Crystal & Space group & Case & Method & Remark & Result \\
\hline
TaPd2 & Immm, No. 71 & - & HSE06 & - & near-Fermi-level density of states (DOS, window half-width ≈ 0.2 eV) 0.455 states/eV per atom; average Fermi velocity 6.081 10⁵ m/s \\
MgIr2Sn2 & P-3m1 & -1.5% biaxial strain in the (11-20) plane & HSE06 & - & near-Fermi-level density of states (DOS, window half-width ≈ 0.2 eV) 0.319 states/eV per atom; strain energy 7.518 meV/atom; mean in-plane stress σ_∥ (positive = tensile) -4.474 GPa \\
La4AsTe3 & Cmmm, No. 65 & - & PBEsol & - & near-Fermi-level density of states (DOS, window half-width ≈ 0.2 eV) 0.502 states/eV per atom; arithmetic mean of the Voigt and Reuss shear moduli 31.07 GPa; polycrystalline Young's modulus (Hill) 80.15 GPa; Poisson's ratio (Hill) 0.290; longitudinal sound speed in the polycrystalline material 3.972 km/s; transverse wave speed c_T in a polycrystalline solid 2.161 km/s \\
Co5Ga & Cmmm, No. 65 & - & PBEsol & - & near-Fermi-level density of states (DOS, window half-width ≈ 0.2 eV) 1.318 states/eV per atom; spin polarisation of the electronic states near the Fermi level -65.60 %; arithmetic mean of the Voigt and Reuss shear moduli 84.29 GPa; polycrystalline Young's modulus (Hill) 223.5 GPa; maximum local spin moment 1.465 μ_B; Poisson's ratio (Hill) 0.326 \\
Sr2CuAl & R3m, No. 160 & - & HISS+SOC & - & near-Fermi-level density of states (DOS, window half-width ≈ 0.2 eV) 0.703 states/eV per atom; average Fermi velocity 4.217 10⁵ m/s \\
Nb5VMo2 & C2, No. 5 & - & PBEsol & - & near-Fermi-level density of states (DOS, window half-width ≈ 0.2 eV) 1.031 states/eV per atom \\
TiTaIn2 & P4/mmm, No. 123 & - & r²SCAN+rVV10 & - & near-Fermi-level density of states (DOS, window half-width ≈ 0.2 eV) 0.553 states/eV per atom \\
Ta8Al & I4/mmm, No. 139 & (001)-plane biaxial strain: +1%, cell clamped out of plane & LDA & - & near-Fermi-level density of states (DOS, window half-width ≈ 0.2 eV) 1.091 states/eV per atom \\
InAl4N3As2 & R3m, No. 160 & - & r2SCAN & - & near-Fermi-level density of states (DOS, window half-width ≈ 0.2 eV) 0.093 states/eV per atom \\
Ba2SrRuO6 & R-3, No. 148 & - & AM05 & not the ground state & near-Fermi-level density of states (DOS, window half-width ≈ 0.2 eV) 0.569 states/eV per atom; spin polarisation of the electronic states near the Fermi level 85.59 %; maximum local spin moment 1.216 μ_B \\
Hf2TaN2 & R-3m, No. 166 & - & optB86b-vdW & - & near-Fermi-level density of states (DOS, window half-width ≈ 0.2 eV) 0.361 states/eV per atom \\
Ca4Pt & Pm-3m, No. 221 & - & SCAN & - & near-Fermi-level density of states (DOS, window half-width ≈ 0.2 eV) 0.625 states/eV per atom \\
Au3Ag3Sn2 & P-6m2 & on the lattice of Ni3Ag3Sn2 & PBEsol & - & near-Fermi-level density of states (DOS, window half-width ≈ 0.2 eV) 0.230 states/eV per atom \\
Ti4N5 & I4/m & - & r2SCAN & - & near-Fermi-level density of states (DOS, window half-width ≈ 0.2 eV) 0.227 states/eV per atom \\
Co2HfSi2 & I4/mmm, No. 139 & - & WC & - & near-Fermi-level density of states (DOS, window half-width ≈ 0.2 eV) 0.501 states/eV per atom \\
Ru2ZnP & P4/mmm & - & rev-vdW-DF2 & - & near-Fermi-level density of states (DOS, window half-width ≈ 0.2 eV) 0.695 states/eV per atom; average Fermi velocity 3.657 10⁵ m/s \\
YMnF6 & Fm-3m, No. 225 & - & PBEsol & - & near-Fermi-level density of states (DOS, window half-width ≈ 0.2 eV) 0.493 states/eV per atom; spin polarisation of the electronic states near the Fermi level 100 %; maximum local spin moment 3.417 μ_B \\
Nb2Mo & Cmcm, No. 63 & - & r2SCAN & - & near-Fermi-level density of states (DOS, window half-width ≈ 0.2 eV) 0.811 states/eV per atom \\
rhombohedral antimony & R-3m, No. 166 & (10-10) in-plane biaxial strain of -3% & HSE12s & - & near-Fermi-level density of states (DOS, window half-width ≈ 0.2 eV) 0.067 states/eV per atom; strain energy 9.806 meV/atom; mean in-plane stress σ_∥ (positive = tensile) -1.731 GPa \\
MnNi2 & Fd-3m, No. 227 & - & HSE06 & not the ground state & near-Fermi-level density of states (DOS, window half-width ≈ 0.2 eV) 0.521 states/eV per atom; spin polarisation of the electronic states near the Fermi level -57.14 %; c11 126.7 GPa; c12 -20.88 GPa; c44 -11.94 GPa; maximum local spin moment 4.327 μ_B \\
VAgZn2 & P4/mmm, No. 123 & - & r²SCAN+D3(BJ)-ATM & - & near-Fermi-level density of states (DOS, window half-width ≈ 0.2 eV) 0.511 states/eV per atom; average Fermi velocity 4.484 10⁵ m/s; directionally averaged bare plasma frequency 4.752 eV; intraband plasma energy for polarisation parallel to the basal plane 5.025 eV; Drude plasma energy ħω_p along the c axis 4.153 eV; direction-averaged ρλ 12.32 10⁻¹⁶ Ω m² \\
Co6N & P-31m, No. 162 & - & HSE06 & - & near-Fermi-level density of states (DOS, window half-width ≈ 0.2 eV) 0.216 states/eV per atom; spin polarisation of the electronic states near the Fermi level -44.69 %; maximum local spin moment 2.144 μ_B \\
TiRh3 & Pm-3m, No. 221 & -1.5% strain applied along the [111] axis & LDA (VWN) & - & near-Fermi-level density of states (DOS, window half-width ≈ 0.2 eV) 0.924 states/eV per atom; average Fermi velocity 4.064 10⁵ m/s \\
Sr2Cu2CdO2Se2 & I4/mmm, No. 139 & lattice fixed to that of Sr2Cu2ZnO2Se2 & r²SCAN+rVV10 & - & near-Fermi-level density of states (DOS, window half-width ≈ 0.2 eV) 0.017 states/eV per atom \\